First-principles data

CaPd2AgZn2 [P-3m1] was studied in PBEsol (remark: without LO-TO splitting), where its highest zone-center phonon frequency equals 208 cm-1.